Simulation summary

[r2SCAN] TiC (Fm-3m), cleavage on the (110) plane, cut between atomic planes 1.53 Å apart, with Ti and C outermost on both sides: traction (at a rigid opening of 0.15 Å) = 28.9 GPa, traction (at a rigid opening of 0.3 Å) = 45.3 GPa, traction (at a rigid opening of 0.45 Å) = 52.7 GPa, traction (at a rigid opening of 0.6 Å) = 54.2 GPa, traction (at a rigid opening of 0.8 Å) = 51.1 GPa, traction (at a rigid opening of 1.05 Å) = 43.4 GPa
[r2SCAN] Cu (#225), (111) cleavage through a layer of substitutional Re on Cu sites, Γ_Re = 4.52 nm⁻² (1 per 4 primitive 2D cells), cell charge q = 0, cleaved between atomic planes spaced by 2.06 Å: traction (at a rigid opening of 0.25 Å) = 21.6 GPa, traction (at a rigid opening of 0.45 Å) = 25.1 GPa, traction (at a rigid opening of 0.65 Å) = 23.9 GPa, traction (at a rigid opening of 0.9 Å) = 19.7 GPa, traction (at a rigid opening of 1.4 Å) = 11.3 GPa, traction (at a rigid opening of 2.2 Å) = 4.05 GPa
[r2SCAN] Al (#225), (111) cleavage through a layer of substitutional W on Al sites, Γ_W = 3.63 nm⁻² (1 per 4 primitive 2D cells), cell charge q = 0, cleaved between atomic planes spaced by 2.30 Å: traction (at a rigid opening of 2.2 Å) = 2.97 GPa
[PBEsol] Co (#194), (0001) cleavage through a layer of substitutional Sc on Co sites, Γ_Sc = 4.78 nm⁻² (1 per 4 primitive 2D cells), cell charge q = 0, cleaved between atomic planes spaced by 1.98 Å: traction (at a rigid opening of 0.25 Å) = 24.6 GPa, traction (at a rigid opening of 0.45 Å) = 31.4 GPa, traction (at a rigid opening of 0.56 Å) = 32.1 GPa, traction (at a rigid opening of 0.65 Å) = 31.7 GPa, traction (at a rigid opening of 0.9 Å) = 27.9 GPa, traction (at a rigid opening of 1.4 Å) = 17.4 GPa
[r2SCAN] GaN (#186), decohesion between adjacent (112̄0) planes, hexagonal wurtzite, split between atomic layers originally 1.59 Å apart, Ga and N in both surface layers: traction (at a rigid opening of 1.05 Å) = 25.0 GPa, traction (at a rigid opening of 1.4 Å) = 15.3 GPa, traction (at a rigid opening of 1.9 Å) = 6.82 GPa, traction (at a rigid opening of 2.6 Å) = 2.35 GPa, traction (at a rigid opening of 3.6 Å) = 0.58 GPa
[r2SCAN] Pt₂Si (#139), decohesion between adjacent (100) planes, cleaved between atomic layers 1.97 Å apart, each surface terminated by both Pt and Si: traction (at a rigid opening of 0.15 Å) = 17.6 GPa, traction (at a rigid opening of 0.3 Å) = 26.6 GPa, traction (at a rigid opening of 0.45 Å) = 29.6 GPa, traction (at a rigid opening of 0.6 Å) = 28.0 GPa, traction (at a rigid opening of 0.8 Å) = 23.3 GPa, traction (at a rigid opening of 1.05 Å) = 17.2 GPa
[r2SCAN] Si (Fd-3m), cleavage through a sheet of interstitial H in the (111) plane, 7.8 H per nm² or 1 per primitive cell of the plane, neutral cell, cut between atomic planes 2.36 Å apart (remark: the guests' form in the crystal is probably only metastable): traction (at a rigid opening of 2.2 Å) = 0.28 GPa
[r2SCAN] Ni2Al3 (P-3m1), cleavage on the (0001) plane, D513 structure, cut between atomic planes 1.44 Å apart, with Al outermost on both sides: traction (at a rigid opening of 1.4 Å) = 14.9 GPa, traction (at a rigid opening of 1.9 Å) = 7.67 GPa, traction (at a rigid opening of 2.6 Å) = 2.26 GPa, traction (at a rigid opening of 3.6 Å) = 0.50 GPa
[r2SCAN] AlN (#186), decohesion at a (101̄0) layer of interstitial helium atoms, hexagonal wurtzite, helium sheet concentration 1.62 atoms per nm² or 1 for every 4 primitive 2D cells, uncharged cell, split between atomic planes spaced 1.79 Å, each surface exposing both Al and N: traction (at a rigid opening of 0.25 Å) = 36.8 GPa, traction (at a rigid opening of 0.45 Å) = 43.0 GPa, traction (at a rigid opening of 0.65 Å) = 40.9 GPa, traction (at a rigid opening of 0.9 Å) = 33.9 GPa, traction (at a rigid opening of 1.4 Å) = 19.0 GPa, traction (at a rigid opening of 2.2 Å) = 6.07 GPa
[r2SCAN] CaF₂ (#225), decohesion between adjacent (311) planes, fluorite structure, corrugated cleavage with faces interlocking by 0.82 Å, both F-terminated (remark: this cut was chosen for its relaxed work, and a flat one may break fewer bonds): traction (at a rigid opening of 1.05 Å) = 11.4 GPa, traction (at a rigid opening of 1.4 Å) = 7.89 GPa, traction (at a rigid opening of 1.9 Å) = 3.97 GPa, traction (at a rigid opening of 2.6 Å) = 1.46 GPa, traction (at a rigid opening of 3.6 Å) = 0.33 GPa
[r2SCAN] Mo (Im-3m), cleavage on the (211) plane, cut between atomic planes 1.29 Å apart: traction (at a rigid opening of 1.05 Å) = 34.0 GPa, traction (at a rigid opening of 1.4 Å) = 24.9 GPa, traction (at a rigid opening of 1.9 Å) = 15.5 GPa, traction (at a rigid opening of 2.6 Å) = 8.09 GPa, traction (at a rigid opening of 3.6 Å) = 2.91 GPa
[r2SCAN] Ir (#225), decohesion between adjacent (211) planes, fracture between adjacent planes of atoms initially 0.78 Å apart: traction (at a rigid opening of 0.15 Å) = 26.0 GPa, traction (at a rigid opening of 0.3 Å) = 37.8 GPa, traction (at a rigid opening of 0.45 Å) = 41.2 GPa, traction (at a rigid opening of 0.6 Å) = 40.0 GPa, traction (at a rigid opening of 0.8 Å) = 35.9 GPa, traction (at a rigid opening of 1.05 Å) = 30.1 GPa